Simulation summary

crystal & system & theory & remark & result \\
\hline
bare CoSi2(111), ending in a Si-Co-Si trilayer & Ti atom (in Cl3Ti; bonded to 3 Cl, and to 4 Si and 3 Co of the surface) of reacted TiCl4 (split into Cl3Ti (on Co and Si) and Cl (on Co and Si)), coverage 0.91 per nm² & r²SCAN+rVV10 & other products may be lower & d_min(Ti–Cl) 2.23 Å; longest Ti–Cl bond length 2.51 Å; closest Ti–Si contact distance to the surface 2.54 Å; Ti-Si bond length to surface (max) 2.82 Å; closest Ti–Co contact distance to the surface 2.73 Å; Ti-Co bond length to surface (max) 3.07 Å \\
clean NiSi(010) surface (indexed in Pnma with b as the shortest axis) & Ti atom (bonded to 4 Cl, and to Si of the surface) of intact adsorbed TiCl4, coverage 0.89 × 10¹⁴ cm⁻² & r²SCAN+rVV10 & the thin slab distorts; the surface is metastable, as it has a lower form; may be in another magnetic state; at best metastable, as a reacted form is lower & d_min(Ti–Cl) 2.20 Å; longest Ti–Cl bond length 2.54 Å; Ti–Si bond length to the surface 2.58 Å; perpendicular height above the outermost heavy atom of the adsorbate-free substrate 2.1 Å \\